Computed values

According to DFT-r2SCAN, tetragonal AuIn<sub>3</sub>Mg<sub>12</sub> (space group P4/mmm, tetragonal) has a lattice constant a of 4.428 Å and a lattice constant c of 17.44 Å.

At the DFT-r2SCAN level, Fe<sub>Ru</sub> in hexagonal Co<sub>3</sub>Cu<sub>5</sub>Ru<sub>2</sub> (space group P-6m2, hexagonal) (with 25% iron) shows a lattice constant a of 2.573 Å, a lattice constant c of 20.48 Å, a mean distance from the doped site to its 12 nearest neighbours of 2.512 Å and a change in volume per atom of -0.660 %.

At the DFT-r2SCAN level, Mn substituting for Fe in LiFeO3 (space group R-3) (1 in 8) shows a lattice constant a of 4.824 Å, a lattice constant c of 13.79 Å, a mean distance from the doped site to its 6 nearest neighbours of 1.853 Å and a change in volume per atom of 0.218 %.

According to DFT-r2SCAN, Mn substituting for Fe in FeSbSe (space group P21/c) (1 in 12) (remark: doubtful) has a lattice constant a of 6.264 Å, a lattice constant b of 6.147 Å, a lattice constant c of 6.268 Å and a change in volume per atom of 4.142 %.

At the DFT-r2SCAN level, tetragonal GeNbSc (space group I4/mmm, tetragonal) shows a lattice constant a of 3.895 Å, a lattice constant c of 14.93 Å, a density of 6.175 g/cm³, a mean distance to the nearest neighbour of 2.792 Å and a shortest distance between two atoms of 2.754 Å.

According to DFT-HSE06, Br<sub>Cl</sub> (site 2 of 2) in rhombohedral Cl<sub>3</sub>InK (space group R3, rhombohedral) (with 16.7% bromine) has a lattice constant a of 7.635 Å, a lattice constant c of 19.86 Å, a mean distance from the doped site to its nearest neighbour of 2.730 Å and a change in volume per atom of 2.538 %.

At the DFT-r2SCAN level, Lu<sub>Sn</sub> in kesterite-type CZTS (substituted fraction x = 1/4) shows a lattice constant a of 5.403 Å, a lattice constant c of 10.93 Å, a mean distance from the doped site to its 4 nearest neighbours of 2.531 Å and a change in volume per atom of 0.633 %.

According to DFT-PBEsol, Rb2Li4SbBi (space group Pmm2) has a lattice constant a of 4.807 Å, a lattice constant b of 7.303 Å and a lattice constant c of 6.729 Å.

At the DFT-PBEsol level, Cr<sub>Fe</sub> (next to 8 Fe and 4 Ni) in tetragonal Fe<sub>6</sub>MnNiPt<sub>2</sub> (space group P4mm, tetragonal) (with 8.33% chromium) (remark: doubtful) shows a lattice constant a of 2.581 Å, a lattice constant c of 17.64 Å, a mean distance from the doped site to its 12 nearest neighbours of 2.499 Å and a change in volume per atom of -1.147 %.

According to DFT-HSE06, Sb<sub>Bi</sub> in tetragonal bismuth oxytelluride (space group I4/mmm, tetragonal) (with 25% antimony) has a lattice constant a of 3.932 Å, a lattice constant c of 12.90 Å, a mean distance from the doped site to its 4 nearest neighbours of 2.129 Å and a change in volume per atom of -0.678 %.

At the DFT-r2SCAN level, Mo<sub>Ta</sub> in cubic GaSbTa<sub>6</sub> (space group Pm-3, cubic) (substituted fraction x = 1/24) shows a lattice constant a of 5.214 Å, a mean distance from the doped site to its 14 nearest neighbours of 3.020 Å and a change in volume per atom of -0.526 %.

According to DFT-r2SCAN, monoclinic NbTa<sub>6</sub> (space group C2/m, monoclinic) has a lattice constant a of 10.45 Å, a lattice constant b of 3.296 Å, a lattice constant c of 7.410 Å, a density of 15.50 g/cm³, a mean distance to the nearest neighbour of 2.846 Å and a β of the conventional cell of 98.27 °.

According to DFT-r2SCAN, orthorhombic AlNi<sub>4</sub>Y (space group Cmmm, orthorhombic) has a lattice constant a of 4.975 Å, a lattice constant b of 8.380 Å and a lattice constant c of 3.978 Å.

According to DFT-HSE06, As<sub>S</sub> (site 2 of 2) in monoclinic Ag<sub>2</sub>In<sub>2</sub>S<sub>3</sub>Te (space group C2, monoclinic) (substituted fraction x = 1/12) has a lattice constant a of 13.10 Å, a lattice constant b of 6.015 Å, a lattice constant c of 6.170 Å, a mean distance from the doped site to its 4 nearest neighbours of 2.617 Å and a change in volume per atom of 0.599 %.

At the DFT-r2SCAN level, trigonal AuCu<sub>2</sub>Hf<sub>3</sub>Zn<sub>3</sub> (space group P31m, trigonal) shows a lattice constant a of 6.953 Å.

At the DFT-r2SCAN level, MgCd7S4Se4 (space group P1) shows a lattice constant a of 4.238 Å, a lattice constant b of 8.087 Å and a lattice constant c of 13.14 Å.